DFT results

r²SCAN+rVV10 run on NaGaTe2 (Fdd2) finished: dn_avg/dP = 59.81 10⁻³ per GPa, highest photoelastic stress coefficient = 75.3 per TPa, highest AO figure of merit for longitudinal acoustic waves = 117.53 10⁻¹⁵ s³/kg, highest value of the Brillouin figure n⁷p²/(ρv) = 1582 10⁻⁹ m² s/kg